[hybrid DFT (HSE06)] HoAsO4 (space group I4_1/amd): enthalpy of formation = -2.5 eV/atom
[r2SCAN+rVV10] Tl2ThTe3 (space group C2/m): enthalpy of formation = -0.9 eV/atom
[DFT (r2SCAN)] CePdGa6 (space group P4/mmm): enthalpy of formation = -0.6 eV/atom
[r2SCAN+rVV10] Na3Cd11 (space group Immm): enthalpy of formation = -0.1 eV/atom